Computed values

[HSE] I-42d ZnGeAs₂(100)/P-4m2 InGaP₂(001) [zincblende (100)], fit 3 (remark: not checked against measurements): valence band discontinuity ΔEv (positive if higher in ZnGeAs₂) = 0.45 eV, conduction band discontinuity ΔEc (positive if higher in ZnGeAs₂) = -0.30 eV
[r2SCAN+rVV10 with HSE06 band edges] R-3c Al₂O₃(01-12)/Pna2₁ LiB₃O₅(100): valence band discontinuity ΔEv (positive if higher in Al₂O₃) = 0.25 eV, conduction band discontinuity ΔEc (positive if higher in Al₂O₃) = 0.02 eV
[r2SCAN+rVV10 with HSE06 band edges] R-3m Sr3V2O8(0001) on P63/mmc WSe2(0001): valence band discontinuity ΔEv (positive if higher in Sr₃V₂O₈) = -0.78 eV, conduction band discontinuity ΔEc (positive if higher in Sr₃V₂O₈) = 3.03 eV
[r2SCAN+rVV10 with HSE06 band edges] P4₂/mnm MgF₂(100)/Fm-3m ZrO₂(111): valence band discontinuity ΔEv (positive if higher in MgF₂) = -3.20 eV, conduction band discontinuity ΔEc (positive if higher in MgF₂) = 1.43 eV
[r2SCAN+rVV10 with HSE06 band edges] P-3m1 HfS₂(0001)/R-3 BaSnF₆(11-20): valence band discontinuity ΔEv (positive if higher in HfS₂) = 4.11 eV, conduction band discontinuity ΔEc (positive if higher in HfS₂) = -1.80 eV
[r2SCAN+rVV10 with HSE06 band edges] Im-3 IrAs₃(110)/F-43m BeS(110): valence band discontinuity ΔEv (positive if higher in IrAs₃) = 2.89 eV, conduction band discontinuity ΔEc (positive if higher in IrAs₃) = -0.46 eV
[r2SCAN+rVV10 with HSE06 band edges] P-421m AgYTe2(001) on P42/nmc HfO2(001): valence band discontinuity ΔEv (positive if higher in AgYTe₂) = 3.94 eV, conduction band discontinuity ΔEc (positive if higher in AgYTe₂) = -0.93 eV
[r2SCAN+rVV10 with HSE06 band edges] P42/nmc ZrO2(001) on P4/nmm LaOF(001): valence band discontinuity ΔEv (positive if higher in ZrO₂) = -0.90 eV, conduction band discontinuity ΔEc (positive if higher in ZrO₂) = -1.60 eV
[r2SCAN+rVV10 with HSE06 band edges] P42/mnm MgH2(100) on Pnma GdGaO3(100) (remark: 4f levels left out): valence band discontinuity ΔEv (positive if higher in MgH₂) = 0.71 eV, conduction band discontinuity ΔEc (positive if higher in MgH₂) = -0.23 eV
[r2SCAN+rVV10 with HSE06 band edges] Pnma SrSnO3(010) on P-4m2 Si3Ge(110) [diamond structure (100)]: valence band discontinuity ΔEv (positive if higher in SrSnO₃) = -2.81 eV, conduction band discontinuity ΔEc (positive if higher in SrSnO₃) = -0.06 eV
[r2SCAN+rVV10 with dielectric-dependent hybrid r2SCAN band edges] I-42d AgAlSe2(103) on I-42d AgInSe2(103) (remark: not checked against measurements): valence band discontinuity ΔEv (positive if higher in AgAlSe₂) = -0.52 eV, conduction band discontinuity ΔEc (positive if higher in AgAlSe₂) = 1.21 eV
[r2SCAN+rVV10 with HSE06 band edges] P21/c As2S3(010) on Fm-3m BaO(100): valence band discontinuity ΔEv (positive if higher in As₂S₃) = -0.37 eV, conduction band discontinuity ΔEc (positive if higher in As₂S₃) = -0.89 eV
[r2SCAN+rVV10 with HSE06 band edges] Fm-3m BaSe(100)/I4/mmm Ba₂ZrO₄(001): valence band discontinuity ΔEv (positive if higher in BaSe) = 0.71 eV, conduction band discontinuity ΔEc (positive if higher in BaSe) = -1.23 eV
[r2SCAN+rVV10 with dielectric-dependent hybrid r2SCAN band edges] I-42d ZnSnP₂(100)/I-42d ZnGeAs₂(100), fit 2 (remark: not checked against measurements): valence band discontinuity ΔEv (positive if higher in ZnSnP₂) = -0.46 eV, conduction band discontinuity ΔEc (positive if higher in ZnSnP₂) = 0.34 eV
[r2SCAN+rVV10 with HSE06 band edges] F-43m VFeSb(110)/Fm-3m ZrO₂(110): valence band discontinuity ΔEv (positive if higher in VFeSb) = 3.04 eV, conduction band discontinuity ΔEc (positive if higher in VFeSb) = -0.52 eV
[r2SCAN+rVV10 with HSE06 band edges] F-43m BN(110)/R-3 ZnPtF₆(01-12): valence band discontinuity ΔEv (positive if higher in BN) = 1.29 eV, conduction band discontinuity ΔEc (positive if higher in BN) = 2.81 eV